We ran r²SCAN on tetragonal InRuO4 (space group I41md) and found that its ρ is 6.58 g/cm3, its energy relative to competing phases is 32 meV/atom and its E_coh is 4.68 eV/atom. When orthorhombic Li3Mg2Ni2IrO8 (space group Cmm2) is calculated with r²SCAN+U, the shear elastic modulus is 88 GPa and the tensile modulus is 219 GPa. We ran r²SCAN on cubic WPt3 (space group Pm-3m) and found that its center of gravity of the occupied Pt d-projected DOS is -4.39 eV. When Fe12Pd4N3 (space group Im-3m) (double counting: fixed, kelvin: 600) is calculated with r²SCAN+DMFT at 600 K with a fixed double counting, the percentage of magnetic-ion-derived states at the poorer edge of the DMFT gap Eg, reported as 0 if Eg is zero or set by a wide band is 0.00 %.